Simulation summary

interstitial H atom in the vicinity of the a-HfO$_{2}$/a-InGa$_{3}$Zn$_{2}$O$_{8}$ interface (within amorphous InGa$_{3}$Zn$_{2}$O$_{8}$, 0.2 Å off interface 1, attached to 1 O in charge state q = +1, to 1 Hf and 1 Zn in charge state q = -1) was studied in DFT-r2SCAN (remark: one site in one model; shallow levels aren't counted), where its thermodynamically stable charge state for all Fermi levels in the gap of amorphous InGa$_{3}$Zn$_{2}$O$_{8}$ equals 1 e.
oxygen vacancy near the a-Al$_{2}$O$_{3}$/a-InGa$_{3}$Zn$_{2}$O$_{8}$ interface (0.7 Å into the a-Al$_{2}$O$_{3}$ from interface 1) was studied in TASK (remark: one site in one model; shallow levels aren't counted; a lower structure may be missing), where its thermodynamically stable charge state for all Fermi levels in the gap of amorphous InGa$_{3}$Zn$_{2}$O$_{8}$ equals 2 e.